Calculated properties

According to r2SCAN, Al4Si4C7 (R-3m) has an enthalpy of formation of -0.19 eV per atom.

According to DD-r2SCANH with spin-orbit coupling, Cs2GeCl2F2 (Fmm2) has a computed energy band gap of 6.54 eV.

At the r2SCAN level, BaCaTaN3 (barium calcium tantalum nitride) (Cc) shows a net magnetic moment μ of 0.00 Bohr magnetons per atom.

According to r2SCAN, the (321) surface of Mg5Tl2Ga intermetallic (I4/mcm) has an electron work function of 3.81 eV.